Relaxed structures from a DFT study of interstitial H near the interface of pseudomorphic Al0.25Ga0.75As on GaAs(001)

They can include metastable forms and reference structures, such as a clean host or a free molecule. Learned potentials proposed many of the starting structures, and made any amorphous part.

A periodic cell (Al12As96Ga84H, net moment 1 μB), relaxed in r2SCAN:
193
Lattice="11.3359 0 0 0 11.3359 0 0 0 34.0223" pbc="T T T"
As 1.425 1.442 0.674
As 7.096 1.427 0.686
As 4.268 4.27 0.686
As 9.947 4.266 0.673
As 1.429 7.099 0.686
As 7.099 7.1 0.681
As 4.268 9.94 0.681
As 9.932 9.938 0.685
Ga 2.849 0.035 2.082
Ga 8.515 0.016 2.109
Ga 0.014 2.85 2.106
Ga 5.684 2.851 2.102
Ga 2.852 5.689 2.104
Ga 8.535 5.686 2.082
Ga 0.014 8.521 2.102
Ga 5.686 8.523 2.098
As 4.263 1.436 3.517
As 9.933 1.433 3.526
As 1.432 4.27 3.518
As 7.13 4.265 3.491
As 4.273 7.108 3.514
As 9.936 7.098 3.517
As 7.098 9.935 3.525
As 1.427 9.968 3.491
Ga 0.016 0.019 4.942
Ga 5.678 0.021 4.936
Ga 2.85 2.859 4.934
Ga 8.518 2.853 4.941
Ga 0.022 5.686 4.935
Ga 5.729 5.689 4.892
Ga 8.521 8.514 4.935
Ga 2.853 8.566 4.891
As 4.332 4.268 6.292
As 1.432 7.169 6.292
As 1.432 1.438 6.363
As 7.093 1.431 6.358
As 9.937 4.269 6.363
As 7.104 7.1 6.355
As 4.264 9.941 6.354
As 9.93 9.929 6.358
Ga 3.006 5.843 7.574
Ga 2.841 0.011 7.78
Ga 11.254 2.755 7.774
Ga 5.683 2.854 7.777
Ga 8.511 5.678 7.78
Ga 0.017 8.519 7.777
Ga 5.687 8.524 7.771
Ga 8.473 11.31 7.773
H 2.03 4.867 8.485
As 4.256 1.431 9.196
As 9.861 1.362 9.207
As 7.096 4.258 9.201
As 4.287 7.123 9.197
As 9.93 7.093 9.196
As 1.422 9.932 9.201
As 7.078 9.915 9.211
As 1.07 3.907 9.568
Ga 8.488 2.824 10.63
Ga 5.666 5.665 10.611
Ga 2.829 8.503 10.611
Ga 8.498 8.495 10.622
Ga 5.658 11.334 10.622
Ga 11.323 11.325 10.629
Ga 2.85 2.746 10.716
Ga 11.245 5.687 10.715
As 7.069 1.411 12.048
As 4.249 4.252 12.044
As 1.415 7.085 12.044
As 7.074 7.076 12.043
As 4.24 9.911 12.043
As 9.91 9.906 12.048
As 1.404 1.355 12.1
As 9.854 4.241 12.1
Ga 5.654 2.826 13.471
Ga 11.322 2.823 13.47
Ga 2.825 5.662 13.464
Ga 8.447 5.655 13.502
Ga 5.659 8.496 13.456
Ga 11.325 8.49 13.471
Ga 2.818 11.284 13.502
Ga 8.491 11.328 13.462
As 4.236 1.402 14.883
As 9.905 1.407 14.886
As 1.407 4.243 14.878
As 7.049 4.235 14.912
As 4.242 7.08 14.88
As 9.9 7.074 14.883
As 1.4 9.884 14.912
As 7.075 9.91 14.877
Ga 2.823 2.825 16.298
Ga 8.49 2.823 16.307
Ga 5.642 5.663 16.312
Ga 11.324 5.66 16.294
Ga 2.826 8.478 16.316
Ga 8.492 8.497 16.299
Ga 5.66 11.329 16.295
Ga 11.322 11.327 16.303
As 1.405 1.409 17.713
As 7.073 1.405 17.718
As 4.232 4.244 17.722
As 9.912 4.245 17.713
As 1.403 7.066 17.722
As 7.072 7.079 17.713
As 4.245 9.913 17.713
As 9.908 9.913 17.718
Ga 5.659 2.829 19.13
Ga 11.329 2.829 19.13
Ga 2.82 5.657 19.14
Ga 8.494 5.664 19.127
Ga 5.662 8.498 19.131
Ga 11.328 8.496 19.13
Ga 2.828 11.331 19.127
Ga 8.493 11.33 19.134
As 4.242 1.415 20.547
As 9.91 1.415 20.548
As 7.08 4.246 20.545
As 4.242 7.083 20.547
As 9.91 7.083 20.547
As 1.413 9.913 20.545
As 1.408 4.241 20.555
As 7.08 9.913 20.55
Al 5.664 0 21.957
Al 11.333 -0.001 21.955
Ga 2.83 2.831 21.972
Ga 8.498 2.834 21.968
Al 5.665 5.667 21.955
Al 11.33 5.668 21.959
Ga 2.83 8.501 21.968
Ga 8.498 8.5 21.97
As 1.41 1.411 23.379
As 7.078 1.413 23.377
As 4.253 4.255 23.377
As 9.919 4.255 23.378
As 1.41 7.081 23.377
As 7.078 7.08 23.377
As 4.252 9.923 23.377
As 9.921 9.923 23.377
Ga 2.835 0.003 24.795
Ga 8.502 0.003 24.794
Ga 0 2.837 24.795
Ga 5.669 2.838 24.794
Ga 2.835 5.671 24.794
Ga 8.502 5.671 24.795
Ga 0.001 8.506 24.794
Ga 5.668 8.505 24.794
As 4.251 1.422 26.211
As 9.919 1.423 26.212
As 1.42 4.254 26.211
As 7.088 4.254 26.211
As 4.251 7.091 26.211
As 9.919 7.091 26.211
As 1.42 9.922 26.211
As 7.088 9.921 26.211
Al 0.005 0.008 27.62
Al 5.673 0.008 27.62
Ga 2.839 2.841 27.632
Ga 8.507 2.842 27.632
Al 0.005 5.676 27.62
Al 5.674 5.676 27.619
Ga 2.839 8.511 27.631
Ga 8.507 8.509 27.632
As 1.419 1.421 29.041
As 7.087 1.422 29.04
As 4.263 4.263 29.039
As 9.928 4.264 29.041
As 1.419 7.091 29.039
As 7.087 7.089 29.041
As 4.26 9.932 29.041
As 9.929 9.931 29.04
Ga 2.842 0.012 30.46
Ga 8.511 0.011 30.456
Ga 0.009 2.845 30.457
Ga 5.677 2.846 30.458
Ga 2.846 5.682 30.453
Ga 8.511 5.679 30.46
Ga 0.009 8.514 30.458
Ga 5.676 8.513 30.458
As 4.26 1.432 31.876
As 9.927 1.429 31.874
As 1.431 4.267 31.867
As 7.096 4.261 31.877
As 4.26 7.098 31.876
As 9.929 7.099 31.876
As 1.427 9.93 31.877
As 7.096 9.931 31.873
Al 0.011 0.015 33.287
Al 5.682 0.016 33.284
Ga 8.515 2.846 33.295
Ga 2.847 2.857 33.289
Al 0.02 5.684 33.281
Al 5.681 5.684 33.288
Ga 2.847 8.517 33.295
Ga 8.514 8.519 33.292

A periodic cell (Al12As96Ga84H, charge -1), relaxed in r2SCAN:
193
Lattice="11.3359 0 0 0 11.3359 0 0 0 34.0223" pbc="T T T"
As 1.407 1.409 0.692
As 7.077 1.411 0.695
As 4.25 4.251 0.693
As 9.916 4.251 0.697
As 1.41 7.079 0.695
As 7.077 7.078 0.693
As 4.25 9.917 0.697
As 9.921 9.922 0.691
Ga 5.662 2.831 2.121
Ga 11.329 2.826 2.12
Ga 2.829 5.663 2.121
Ga 8.494 5.666 2.123
Ga 5.664 8.495 2.123
Ga 11.332 8.502 2.118
Ga 2.825 11.331 2.12
Ga 8.5 11.334 2.118
As 4.242 1.412 3.526
As 9.911 1.414 3.535
As 1.411 4.243 3.526
As 7.076 4.248 3.534
As 4.247 7.078 3.534
As 9.913 7.088 3.525
As 1.412 9.912 3.535
As 7.087 9.914 3.525
Ga 11.325 5.662 4.938
Ga 5.661 11.327 4.938
Ga 2.82 2.821 4.955
Ga 8.5 2.84 4.961
Ga 5.659 5.66 4.963
Ga 2.839 8.501 4.961
Ga 8.499 8.5 4.959
Ga 11.331 11.332 4.954
As 7.065 1.414 6.349
As 1.413 7.066 6.349
As 1.406 1.407 6.364
As 4.239 4.24 6.371
As 9.922 4.26 6.361
As 7.079 7.08 6.37
As 4.259 9.923 6.361
As 9.914 9.915 6.375
Ga 5.659 2.821 7.796
Ga 11.323 2.816 7.807
Ga 2.82 5.66 7.796
Ga 8.501 5.664 7.789
Ga 5.663 8.502 7.789
Ga 11.321 8.458 7.779
Ga 2.814 11.324 7.807
Ga 8.457 11.323 7.779
As 4.251 1.408 9.212
As 9.809 1.457 9.164
As 1.407 4.252 9.212
As 7.069 4.258 9.203
As 4.257 7.07 9.203
As 9.896 7.085 9.218
As 1.456 9.809 9.163
As 7.084 9.897 9.218
H 1.336 1.336 9.253
Ga 0.391 0.391 10.225
Ga 5.674 -0.001 10.618
Ga 2.825 2.826 10.638
Ga 8.457 2.84 10.636
Ga 5.684 5.685 10.628
Ga 11.334 5.675 10.618
Ga 2.839 8.458 10.636
Ga 8.568 8.569 10.682
As 10.062 10.063 11.909
As 9.914 4.247 12.037
As 4.266 4.267 12.036
As 7.107 7.109 12.031
As 4.246 9.915 12.037
As 7.08 1.402 12.061
As 1.456 1.457 12.14
As 1.401 7.081 12.061
Ga 8.505 5.677 13.45
Ga 5.676 8.506 13.45
Ga 11.279 8.561 13.394
Ga 8.56 11.281 13.394
Ga 5.666 2.838 13.454
Ga 11.32 2.846 13.489
Ga 2.837 5.667 13.454
Ga 2.844 11.321 13.489
As 4.262 1.419 14.888
As 9.9 1.407 14.873
As 1.418 4.263 14.888
As 7.09 4.253 14.872
As 4.252 7.091 14.872
As 9.927 7.102 14.858
As 1.405 9.901 14.873
As 7.101 9.928 14.858
Ga 0.002 0.003 16.274
Ga 5.688 0.001 16.281
Ga 2.833 2.834 16.29
Ga 8.502 2.832 16.285
Ga 0 5.689 16.281
Ga 5.67 5.671 16.279
Ga 2.831 8.503 16.285
Ga 8.501 8.502 16.273
As 1.413 1.415 17.706
As 7.088 1.419 17.713
As 4.254 4.255 17.705
As 9.923 4.259 17.699
As 1.418 7.089 17.713
As 7.085 7.086 17.702
As 4.258 9.924 17.699
As 9.92 9.921 17.7
Ga 2.837 0 19.113
Ga 8.507 0 19.117
Ga -0.001 2.838 19.113
Ga 5.668 2.836 19.119
Ga 2.835 5.669 19.119
Ga 8.503 5.67 19.113
Ga 5.668 8.504 19.113
Ga 11.334 8.508 19.117
As 4.249 1.42 20.542
As 9.92 1.421 20.541
As 1.419 4.25 20.542
As 7.088 4.252 20.541
As 4.251 7.089 20.541
As 9.917 7.088 20.54
As 1.42 9.921 20.541
As 7.087 9.918 20.54
Al 0.001 0.003 21.949
Al 5.668 0.001 21.948
Al -0.001 5.669 21.948
Al 5.668 5.67 21.949
Ga 2.833 2.834 21.96
Ga 8.502 2.835 21.959
Ga 2.834 8.503 21.959
Ga 8.501 8.502 21.959
As 1.413 1.414 23.377
As 7.08 1.414 23.374
As 4.255 4.256 23.374
As 9.922 4.256 23.374
As 1.412 7.082 23.374
As 7.08 7.082 23.375
As 4.255 9.924 23.374
As 9.923 9.924 23.373
Ga 2.833 0 24.792
Ga 8.501 0 24.791
Ga 5.667 2.834 24.791
Ga 11.334 2.835 24.792
Ga 2.833 5.668 24.791
Ga 8.501 5.668 24.792
Ga 5.667 8.502 24.792
Ga 11.335 8.502 24.791
As 4.248 1.418 26.213
As 9.916 1.418 26.213
As 1.417 4.25 26.213
As 7.085 4.249 26.213
As 4.248 7.086 26.213
As 9.916 7.086 26.212
As 1.417 9.917 26.213
As 7.085 9.918 26.212
Al 5.666 -0.001 27.623
Al 11.334 -0.001 27.624
Ga 2.832 2.833 27.635
Ga 8.499 2.833 27.635
Al 5.666 5.667 27.624
Al 11.334 5.667 27.623
Ga 2.832 8.501 27.635
Ga 8.5 8.501 27.635
As 1.41 1.412 29.045
As 7.078 1.411 29.045
As 4.252 4.254 29.046
As 9.921 4.254 29.045
As 1.41 7.079 29.045
As 7.079 7.08 29.045
As 4.253 9.922 29.045
As 9.921 9.922 29.046
Ga 5.664 2.831 30.467
Ga 11.332 2.833 30.466
Ga 2.83 5.666 30.467
Ga 8.499 5.666 30.467
Ga 5.665 8.5 30.467
Ga 11.333 8.499 30.467
Ga 2.831 11.334 30.466
Ga 8.498 11.334 30.467
As 4.246 1.415 31.884
As 9.914 1.417 31.882
As 1.414 4.248 31.884
As 7.083 4.248 31.883
As 4.246 7.084 31.883
As 9.915 7.083 31.884
As 1.416 9.915 31.882
As 7.082 9.916 31.884
Ga 2.829 2.83 33.31
Ga 8.497 2.832 33.31
Al 5.663 5.665 33.298
Al 11.331 5.664 33.301
Ga 2.83 8.499 33.31
Ga 8.498 8.5 33.31
Al 5.663 11.332 33.301
Al 11.332 11.334 33.294

A periodic cell (Al12As96Ga84H, charge -1), relaxed in r2SCAN:
193
Lattice="11.3359 0 0 0 11.3359 0 0 0 34.0223" pbc="T T T"
As 1.416 1.414 0.698
As 7.075 1.414 0.689
As 4.254 4.252 0.698
As 9.923 4.255 0.689
As 1.413 7.081 0.689
As 7.084 7.083 0.697
As 4.254 9.929 0.689
As 9.921 9.92 0.697
Ga 2.836 -0.001 2.124
Ga 5.669 2.832 2.124
Ga 11.334 2.837 2.117
Ga 2.831 5.67 2.118
Ga 8.507 5.666 2.119
Ga 0.002 8.497 2.119
Ga 5.669 8.514 2.113
Ga 8.49 11.335 2.113
As 4.251 1.417 3.538
As 9.906 1.417 3.512
As 1.414 4.254 3.529
As 7.09 4.252 3.528
As 4.251 7.099 3.512
As 9.919 7.084 3.534
As 1.416 9.914 3.528
As 7.083 9.921 3.539
Ga 11.319 0.002 4.929
Ga 5.666 5.684 4.929
Ga 5.666 0.002 4.968
Ga 2.83 2.838 4.963
Ga 8.505 2.83 4.952
Ga 0 5.668 4.959
Ga 2.838 8.499 4.953
Ga 8.504 8.5 4.963
As 1.386 1.406 6.331
As 4.262 4.282 6.332
As 7.111 1.4 6.375
As 9.918 4.248 6.37
As 1.419 7.086 6.37
As 7.088 7.077 6.366
As 4.268 9.893 6.375
As 9.927 9.916 6.366
Ga 5.722 2.887 7.738
Ga 2.781 11.282 7.738
Ga 0.005 2.821 7.785
Ga 2.846 5.663 7.785
Ga 8.509 5.669 7.794
Ga 5.704 8.497 7.81
Ga 11.334 8.495 7.794
Ga 8.507 11.3 7.81
H 2.97 2.699 8.024
As 3.977 1.691 8.945
As 9.918 1.414 9.21
As 7.111 4.246 9.222
As 1.414 4.254 9.186
As 4.254 7.086 9.21
As 9.918 7.086 9.215
As 1.422 9.893 9.222
As 7.078 9.926 9.239
Ga 5.525 0.145 10.44
Ga 0.004 5.665 10.6
Ga 5.67 5.663 10.621
Ga 8.499 8.505 10.614
Ga 0.006 11.334 10.621
Ga 8.501 2.811 10.662
Ga 2.784 2.883 10.698
Ga 2.858 8.503 10.662
As 7.062 1.372 12.021
As 9.931 4.252 12.044
As 1.417 7.073 12.044
As 7.088 7.081 12.042
As 4.296 9.943 12.021
As 9.923 9.916 12.042
As 1.413 1.397 12.075
As 4.271 4.255 12.075
Ga 8.5 0.011 13.445
Ga 5.658 8.504 13.445
Ga 5.703 2.809 13.453
Ga 11.33 2.827 13.471
Ga 2.841 5.674 13.471
Ga 8.504 5.66 13.452
Ga 0.008 8.5 13.452
Ga 2.859 11.301 13.453
As 4.257 1.411 14.874
As 9.921 1.409 14.89
As 1.424 4.245 14.881
As 7.093 4.244 14.882
As 4.26 7.083 14.89
As 9.922 7.083 14.873
As 1.424 9.911 14.882
As 7.091 9.913 14.868
Ga 2.843 2.826 16.291
Ga 8.508 2.829 16.296
Ga 0.003 5.665 16.285
Ga 5.672 5.657 16.29
Ga 2.839 8.496 16.296
Ga 8.504 8.501 16.285
Ga 0.012 11.333 16.29
Ga 5.675 11.329 16.28
As 1.424 1.411 17.716
As 7.086 1.409 17.711
As 4.258 4.244 17.715
As 9.927 4.25 17.712
As 1.419 7.077 17.712
As 7.088 7.079 17.708
As 4.26 9.918 17.711
As 9.926 9.916 17.708
Ga 0.007 2.831 19.123
Ga 5.672 2.826 19.125
Ga 2.838 5.662 19.123
Ga 8.507 5.666 19.122
Ga 0.003 8.498 19.122
Ga 5.674 8.498 19.12
Ga 2.843 11.332 19.125
Ga 8.507 11.33 19.12
As 9.922 1.415 20.545
As 1.423 4.246 20.549
As 7.091 4.245 20.546
As 4.254 7.083 20.545
As 9.921 7.083 20.548
As 1.423 9.913 20.546
As 7.091 9.913 20.546
As 4.255 1.413 20.552
Ga 2.838 2.83 21.966
Ga 8.506 2.83 21.964
Al 0.004 5.665 21.954
Al 5.672 5.664 21.953
Ga 2.838 8.498 21.964
Ga 8.506 8.498 21.965
Al 0.004 11.332 21.952
Al 5.674 11.331 21.955
As 1.416 1.409 23.379
As 7.085 1.41 23.379
As 4.259 4.253 23.379
As 9.926 4.252 23.378
As 1.416 7.078 23.378
As 7.084 7.078 23.378
As 4.259 9.919 23.378
As 9.927 9.92 23.378
Ga 0.003 2.831 24.796
Ga 5.672 2.831 24.796
Ga 2.837 5.666 24.795
Ga 8.505 5.665 24.795
Ga 0.004 8.499 24.795
Ga 5.671 8.499 24.796
Ga 2.838 11.333 24.796
Ga 8.506 11.333 24.795
As 4.253 1.416 26.215
As 9.92 1.416 26.215
As 1.421 4.248 26.215
As 7.089 4.247 26.215
As 4.252 7.084 26.215
As 9.92 7.084 26.215
As 1.421 9.915 26.215
As 7.089 9.916 26.215
Ga 2.836 2.832 27.637
Ga 8.505 2.832 27.638
Al 0.002 5.666 27.627
Al 5.67 5.666 27.625
Ga 2.837 8.5 27.638
Ga 8.504 8.5 27.637
Al 0.002 11.334 27.625
Al 5.67 11.334 27.627
As 1.413 1.411 29.045
As 7.083 1.412 29.048
As 4.257 4.255 29.045
As 9.925 4.253 29.048
As 1.415 7.08 29.048
As 7.082 7.079 29.046
As 4.257 9.921 29.048
As 9.925 9.922 29.046
Ga 2.834 -0.001 30.467
Ga 0.002 2.832 30.469
Ga 5.669 2.835 30.467
Ga 2.837 5.667 30.469
Ga 8.502 5.667 30.468
Ga 0.001 8.502 30.468
Ga 5.67 8.5 30.469
Ga 8.504 11.335 30.469
As 4.248 1.42 31.88
As 9.919 1.417 31.886
As 1.42 4.248 31.883
As 7.085 4.25 31.884
As 4.252 7.085 31.886
As 9.918 7.086 31.882
As 1.418 9.919 31.884
As 7.088 9.917 31.884
Al 0.001 -0.001 33.303
Al 5.666 0.003 33.292
Ga 2.835 2.833 33.311
Ga 8.501 2.833 33.309
Al 0.001 5.667 33.294
Al 5.669 5.668 33.303
Ga 2.835 8.503 33.309
Ga 8.504 8.501 33.31

A periodic cell (Al12As96Ga84H, charge -1), relaxed in r2SCAN:
193
Lattice="11.3359 0 0 0 11.3359 0 0 0 34.0223" pbc="T T T"
As 1.41 1.417 0.699
As 7.077 1.414 0.69
As 4.248 4.255 0.699
As 9.925 4.255 0.69
As 1.41 7.076 0.69
As 7.079 7.084 0.698
As 4.251 9.924 0.69
As 9.916 9.922 0.698
Ga 2.833 -0.001 2.119
Ga 8.493 0.003 2.12
Ga 5.666 2.832 2.119
Ga 11.331 2.837 2.126
Ga 2.828 5.67 2.126
Ga 8.51 5.67 2.114
Ga 5.662 8.507 2.12
Ga 11.33 8.49 2.114
As 4.25 1.415 3.53
As 9.91 1.417 3.529
As 1.413 4.251 3.54
As 7.095 4.252 3.513
As 4.248 7.09 3.529
As 9.917 7.083 3.54
As 1.413 9.906 3.513
As 7.08 9.92 3.535
Ga 5.681 5.667 4.93
Ga 11.334 11.32 4.93
Ga 5.664 0.001 4.96
Ga 2.834 2.831 4.964
Ga 8.495 2.838 4.954
Ga 11.335 5.666 4.969
Ga 2.827 8.506 4.954
Ga 8.496 8.505 4.964
As 1.402 1.385 6.332
As 4.279 4.263 6.332
As 7.082 1.42 6.371
As 9.889 4.268 6.376
As 1.397 7.112 6.376
As 7.073 7.089 6.367
As 4.245 9.919 6.371
As 9.912 9.928 6.366
Ga 11.278 2.781 7.738
Ga 2.884 5.723 7.738
Ga 2.818 0.006 7.786
Ga 8.491 -0.001 7.795
Ga 5.659 2.847 7.786
Ga 8.493 5.705 7.811
Ga 5.665 8.51 7.795
Ga 11.296 8.507 7.811
H 2.693 2.972 8.024
As 1.689 3.976 8.943
As 4.252 1.413 9.188
As 9.889 1.423 9.223
As 7.082 4.255 9.21
As 4.242 7.111 9.223
As 9.922 7.078 9.24
As 1.41 9.919 9.21
As 7.083 9.918 9.216
Ga 0.142 5.524 10.439
Ga 5.662 0.003 10.602
Ga 11.331 0.006 10.622
Ga 5.659 5.67 10.622
Ga 8.502 8.499 10.614
Ga 2.881 2.784 10.698
Ga 8.5 2.859 10.663
Ga 2.806 8.501 10.663
As 7.07 1.418 12.045
As 9.939 4.298 12.021
As 1.368 7.062 12.022
As 7.077 7.088 12.043
As 4.248 9.931 12.045
As 9.913 9.924 12.043
As 1.394 1.414 12.075
As 4.251 4.271 12.075
Ga 8.5 5.658 13.446
Ga 0.007 8.501 13.446
Ga 8.496 0.009 13.453
Ga 5.67 2.842 13.471
Ga 11.297 2.86 13.453
Ga 2.805 5.704 13.453
Ga 5.657 8.505 13.453
Ga 2.823 11.331 13.471
As 4.241 1.424 14.882
As 9.908 1.425 14.883
As 1.407 4.258 14.874
As 7.079 4.26 14.891
As 4.24 7.094 14.883
As 9.909 7.092 14.868
As 1.405 9.922 14.891
As 7.079 9.922 14.874
Ga 5.661 0.004 16.285
Ga 11.329 0.013 16.291
Ga 2.821 2.844 16.291
Ga 8.492 2.84 16.297
Ga 5.653 5.672 16.291
Ga 11.325 5.676 16.28
Ga 2.825 8.508 16.297
Ga 8.497 8.504 16.286
As 1.407 1.425 17.717
As 7.073 1.419 17.713
As 4.24 4.259 17.716
As 9.914 4.261 17.711
As 1.405 7.087 17.712
As 7.074 7.089 17.709
As 4.246 9.928 17.713
As 9.912 9.927 17.709
Ga 2.827 0.007 19.123
Ga 8.493 0.004 19.122
Ga 5.657 2.839 19.123
Ga 11.328 2.844 19.126
Ga 2.821 5.673 19.126
Ga 8.493 5.675 19.121
Ga 5.661 8.507 19.122
Ga 11.326 8.508 19.121
As 4.242 1.424 20.549
As 9.909 1.424 20.546
As 7.079 4.254 20.546
As 4.241 7.092 20.546
As 9.909 7.092 20.547
As 1.411 9.922 20.546
As 7.079 9.922 20.548
As 1.409 4.256 20.552
Al 5.661 0.004 21.955
Al 11.328 0.005 21.953
Ga 2.826 2.839 21.967
Ga 8.494 2.839 21.964
Al 5.66 5.673 21.953
Al 11.327 5.674 21.956
Ga 2.826 8.507 21.964
Ga 8.495 8.506 21.966
As 1.405 1.417 23.38
As 7.074 1.417 23.379
As 4.248 4.26 23.38
As 9.915 4.259 23.379
As 1.406 7.086 23.379
As 7.074 7.085 23.379
As 4.248 9.927 23.379
As 9.916 9.927 23.379
Ga 2.827 0.004 24.796
Ga 8.495 0.004 24.796
Ga 5.661 2.838 24.796
Ga 11.329 2.838 24.796
Ga 2.827 5.672 24.796
Ga 8.495 5.672 24.796
Ga 5.661 8.506 24.796
Ga 11.329 8.506 24.796
As 4.244 1.421 26.216
As 9.911 1.422 26.216
As 1.412 4.253 26.216
As 7.08 4.253 26.216
As 4.243 7.09 26.216
As 9.912 7.089 26.216
As 1.412 9.921 26.216
As 7.08 9.921 26.216
Al 5.662 0.003 27.627
Al 11.33 0.003 27.626
Ga 2.828 2.837 27.638
Ga 8.496 2.837 27.639
Al 5.662 5.671 27.626
Al 11.33 5.671 27.627
Ga 2.828 8.505 27.639
Ga 8.496 8.505 27.638
As 1.407 1.414 29.046
As 7.076 1.415 29.049
As 4.251 4.257 29.046
As 9.918 4.257 29.049
As 1.408 7.083 29.049
As 7.075 7.083 29.047
As 4.25 9.925 29.049
As 9.918 9.925 29.047
Ga 2.828 0.002 30.47
Ga 8.498 0.002 30.469
Ga 5.663 2.837 30.47
Ga 11.331 2.834 30.468
Ga 2.831 5.67 30.468
Ga 8.496 5.67 30.47
Ga 5.663 8.503 30.469
Ga 11.33 8.505 30.47
As 4.244 1.421 31.884
As 9.915 1.418 31.886
As 1.416 4.249 31.881
As 7.081 4.252 31.887
As 4.247 7.086 31.886
As 9.913 7.088 31.885
As 1.413 9.92 31.887
As 7.082 9.919 31.883
Al 5.663 0.002 33.295
Al 11.332 0.001 33.304
Ga 2.829 2.836 33.312
Ga 8.499 2.835 33.31
Al 5.664 5.669 33.304
Al 11.335 5.666 33.293
Ga 2.83 8.502 33.31
Ga 8.496 8.504 33.311

A periodic cell (Al12As96Ga84H, net moment 1 μB), relaxed in r2SCAN:
193
Lattice="11.3359 0 0 0 11.3359 0 0 0 34.0223" pbc="T T T"
As 1.419 1.411 0.693
As 7.08 1.413 0.688
As 4.257 4.249 0.693
As 9.927 4.252 0.691
As 1.416 7.078 0.691
As 7.087 7.081 0.693
As 4.255 9.924 0.688
As 9.923 9.918 0.693
Ga 0.007 2.834 2.109
Ga 5.673 2.831 2.114
Ga 2.835 5.662 2.109
Ga 8.508 5.666 2.111
Ga 0.003 8.496 2.111
Ga 5.672 8.507 2.104
Ga 2.837 11.331 2.114
Ga 8.497 11.333 2.104
As 4.255 1.414 3.53
As 9.914 1.416 3.51
As 1.422 4.246 3.533
As 7.091 4.252 3.526
As 4.252 7.09 3.51
As 9.924 7.081 3.531
As 1.417 9.914 3.526
As 7.087 9.917 3.529
Ga 8.516 2.835 4.938
Ga 0.005 5.663 4.948
Ga 5.67 5.683 4.924
Ga 2.833 8.488 4.938
Ga 8.506 8.499 4.947
Ga 5.67 11.334 4.946
Ga 11.321 11.335 4.924
Ga 2.841 2.827 4.955
As 1.4 1.394 6.341
As 4.274 4.269 6.341
As 7.114 1.402 6.353
As 9.93 4.244 6.369
As 1.424 7.074 6.369
As 7.092 7.077 6.36
As 4.266 9.89 6.353
As 9.927 9.912 6.36
Ga 5.746 2.878 7.735
Ga 2.791 11.258 7.735
Ga 0.015 2.824 7.788
Ga 2.844 5.653 7.787
Ga 8.514 5.669 7.78
Ga -0.001 8.49 7.78
Ga 5.681 8.487 7.785
Ga 8.518 11.324 7.785
H 3.127 2.541 8.138
As 4.08 1.589 9.032
As 9.922 1.417 9.204
As 1.402 4.266 9.219
As 7.109 4.26 9.215
As 4.252 7.082 9.204
As 9.909 7.095 9.204
As 1.408 9.896 9.215
As 7.083 9.922 9.197
Ga 5.659 0.009 10.607
Ga 11.334 0 10.62
Ga 8.512 2.832 10.633
Ga 5.669 5.67 10.62
Ga 11.32 5.684 10.617
Ga 2.837 8.492 10.633
Ga 8.495 8.509 10.622
Ga 2.786 2.882 10.707
As 7.081 1.42 12.039
As 9.92 4.257 12.045
As 1.411 7.084 12.045
As 7.082 7.088 12.04
As 4.248 9.924 12.038
As 9.916 9.922 12.04
As 1.401 1.404 12.068
As 4.264 4.268 12.068
Ga 8.5 0.004 13.458
Ga 5.676 2.832 13.47
Ga 11.325 2.838 13.473
Ga 2.83 5.679 13.473
Ga 8.499 5.67 13.46
Ga 5.665 8.504 13.458
Ga 11.334 8.505 13.46
Ga 2.836 11.328 13.47
As 4.25 1.418 14.879
As 9.912 1.419 14.885
As 1.416 4.252 14.88
As 7.087 4.255 14.882
As 4.249 7.092 14.885
As 9.916 7.088 14.875
As 1.414 9.918 14.882
As 7.083 9.921 14.873
Ga -0.001 0.003 16.294
Ga 5.668 0.001 16.292
Ga 2.833 2.835 16.298
Ga 8.499 2.837 16.302
Ga 5.665 5.669 16.294
Ga 11.333 5.671 16.292
Ga 2.832 8.505 16.302
Ga 8.5 8.504 16.293
As 1.415 1.417 17.712
As 7.081 1.416 17.712
As 4.252 4.253 17.712
As 9.92 4.255 17.711
As 1.413 7.084 17.711
As 7.082 7.085 17.709
As 4.252 9.924 17.712
As 9.919 9.922 17.709
Ga 2.834 0.002 19.128
Ga 8.501 0.001 19.126
Ga 0 2.836 19.127
Ga 5.666 2.834 19.128
Ga 2.832 5.668 19.127
Ga 8.501 5.67 19.126
Ga 5.667 8.503 19.126
Ga 11.334 8.503 19.126
As 4.248 1.42 20.547
As 9.916 1.42 20.544
As 1.419 4.25 20.546
As 7.087 4.25 20.544
As 4.248 7.088 20.544
As 9.916 7.088 20.545
As 1.418 9.918 20.544
As 7.087 9.918 20.545
Al 0 0.001 21.954
Al 5.668 0 21.955
Ga 2.833 2.835 21.969
Ga 8.502 2.835 21.967
Al -0.001 5.669 21.955
Al 5.668 5.669 21.954
Ga 2.833 8.502 21.967
Ga 8.501 8.503 21.968
As 1.413 1.413 23.377
As 7.081 1.413 23.377
As 4.256 4.256 23.377
As 9.923 4.255 23.377
As 1.413 7.081 23.377
As 7.081 7.081 23.377
As 4.255 9.923 23.377
As 9.924 9.924 23.377
Ga 2.834 0 24.796
Ga 8.502 0 24.795
Ga 0 2.834 24.795
Ga 5.668 2.834 24.796
Ga 2.834 5.668 24.795
Ga 8.502 5.668 24.795
Ga 0 8.502 24.795
Ga 5.668 8.502 24.795
As 4.25 1.418 26.214
As 9.918 1.418 26.213
As 1.419 4.249 26.213
As 7.087 4.249 26.214
As 4.25 7.086 26.213
As 9.918 7.086 26.214
As 1.419 9.917 26.214
As 7.087 9.917 26.213
Al 0.001 -0.001 27.623
Al 5.669 -0.001 27.624
Ga 2.835 2.833 27.635
Ga 8.503 2.833 27.635
Al 0.001 5.667 27.624
Al 5.669 5.668 27.623
Ga 2.835 8.501 27.635
Ga 8.503 8.502 27.635
As 1.413 1.412 29.044
As 7.083 1.412 29.045
As 4.257 4.255 29.044
As 9.925 4.254 29.045
As 1.415 7.08 29.046
As 7.082 7.08 29.045
As 4.256 9.922 29.045
As 9.924 9.922 29.045
Ga 8.504 -0.001 30.464
Ga 0.002 2.832 30.464
Ga 5.67 2.834 30.463
Ga 2.836 5.667 30.464
Ga 8.503 5.667 30.463
Ga 0.002 8.501 30.463
Ga 5.669 8.5 30.464
Ga 2.834 11.334 30.463
As 4.251 1.417 31.878
As 9.921 1.416 31.883
As 1.421 4.247 31.882
As 7.088 4.249 31.883
As 4.253 7.084 31.883
As 9.92 7.084 31.88
As 1.419 9.916 31.883
As 7.088 9.916 31.882
Al 5.668 0.001 33.289
Ga 2.837 2.831 33.302
Ga 8.505 2.833 33.303
Al 0.002 5.666 33.291
Al 5.671 5.666 33.296
Ga 2.836 8.499 33.303
Ga 8.505 8.5 33.301
Al 0.002 11.334 33.296
